Ba2CaCrO6 in Fm-3m by r2SCAN+U => computed E_g^dir 0.78 eV
rock-salt LaAs by GGA-PBE => net spin moment 0.00 μB/atom
Bi2UO6 in P-3m1 by HSE06 => computed band gap 2.68 eV
stumpflite (PtSb), (101̄0) surface plane by PET-MAD, on a structure that it relaxed and DFT didn't => H adsorption energy from a machine-learned potential (structure relaxed with the same potential) -0.11 eV, MLIP adsorption energy of CO (MLIP-relaxed structure) -0.62 eV, ΔE_H* − ΔE_CO* (ML potential, structure optimized with the same potential) 0.51 eV
NbIO6 in R-3 by r²SCAN => D_calc 5.28 g/cm3, energy relative to competing phases 39 meV atom⁻¹, cohesive energy E_c 4.42 eV per atom
TlBiO₂(NO₃)₂ in Pba2 by r2SCAN+rVV10 => ΔH_f -0.65 eV per atom
BAs, doped with 10^19.3 cm⁻³ Be, grown at 900 °C with anion share 1 by our DFT code (r2SCAN) (remark: an upper limit) => log10 of the compensating charge density in cm⁻³ 12
K₃GaO₃ in C2/m by r²SCAN => D_calc 3.15 g/cm3, energy relative to competing phases -34 meV atom⁻¹, cohesive energy E_c 3.76 eV per atom
S-doped CuI (10^15.1 cm⁻³) grown at 350 °C with an anion share of 0.75 by VASP (PBEsol with hybrid band edges) => log10 of the p-type carrier density in 1/cm³ 19.14, acceptor level E_A 0.327 eV, log10 of the compensating charge density in cm⁻³ 18.12, solid solubility as log10(atoms/cm³) 18.38, dopant supersaturation -0.212 eV
Ba₂ZnTeO₆ in Fm3̄m by r2SCAN+rVV10 => D_calc 7.00 g/cm3, energy relative to competing phases -59 meV atom⁻¹, cohesive energy E_c 4.87 eV per atom
ottemannite Sn2S3 in Pnma, (001) surface by r2SCAN+rVV10 => surface energy per unit area 0.22 J m⁻²
RbBaPt₄ in F4̄3m by r²SCAN => D_calc 13.32 g/cm3, energy relative to competing phases 12 meV atom⁻¹, cohesive energy E_c 4.81 eV per atom, total density of states (TDOS) at E_F 0.29 per eV per atom
HfSeS in P2/m, (101) surface by r2SCAN+rVV10 => valence band maximum below the vacuum level 6.12 eV
LuIr₂B₂ in Fddd by r²SCAN => ΔH_f -0.79 eV per atom
B(iPr)(N(C)CC(F)(F)F)2, 450 °C by B3LYP-D3(BJ) saddle energies with OrbMol vibrations in transition-state theory and a hole-coating simulation => log₁₀ of the saturation dose for coating the hole, in Pa·s 8.50, base-10 logarithm of the coverage fraction on the slower surface -2.70
Si: silicon with 1 F, 1 Sb and 1 Si added, structure c4d9bf by our DFT code (PBEsol) => energy relative to the starting structure 1.28 eV
K2BeO2 in P21/c by r²SCAN => ΔH_f -2.01 eV per atom
EuNi₂Ge₂ in I4/mmm by r²SCAN => volume per atom 16.9 Å³/atom
Pr2FeCoSi6 in Cm, (001) surface, no spin by r²SCAN => surface energy per unit area 1.47 J m⁻²
Eu2BeSiF2 in R3m by r²SCAN (remark: the magnetic order is undecided) => maximum local magnetic moment 6.64 μB, net magnetization 1.52 T, spin polarization ratio at the Fermi energy (absolute value) 96 %, energy of the lowest non-ferromagnetic order relative to the ferromagnetic state 1 meV per magnetic atom
LuNi2Si2 in I4/mmm by r²SCAN => D_calc 8.12 g/cm3, energy relative to competing phases -56 meV atom⁻¹, cohesive energy E_c 5.44 eV per atom, total density of states (TDOS) at E_F 0.59 per eV per atom
Tl knocked out of InP at −0.2% strain by VASP (LDA) => threshold electron energy for displacement 605 keV, formation energy of the Frenkel defect 4.82 eV, barrier height for the return path 0.364 eV, pair relaxation volume -9.98 Å3
ThNH in Pnma by HSE06 => computed band gap 3.28 eV
Na₂SiTeO₆ in P1̄ by r²SCAN => volume per atom 11.4 Å³/atom
(101̄4) HfTaN₂ surface in R3̄m by r²SCAN => non-dissociative CH₄ adsorption energy with the r2SCAN functional -0.14 eV
Pd(111)-supported Pd₃Cu overlayer (strain +1.4%) by our DFT code (PBE) => d-band center -1.72 eV, lowest second-layer exchange energy -0.18 eV, deviation of OH above the scaling line -0.11 eV, η_ORR 1.30 V
IrPd₂Zn₃ in Cmmm by r²SCAN => volume per atom 13.7 Å³/atom
(100) Ba(OH)₂ surface in Pnma by r2SCAN+rVV10 => surface energy per unit area 0.36 J m⁻²
Ni₂ZrGa in P6₃/mmc by r²SCAN => ΔH_f -0.61 eV per atom
SnP₂S₆ in R3 by vdW-DF3-opt2 => net spin moment 0.00 μB/atom
LuYO₂Cl₂ in P4mm by r²SCAN => ΔH_f -3.37 eV per atom
CsRu4P3 in P4/mmm by r2SCAN+rVV10 => ΔH_f -0.55 eV per atom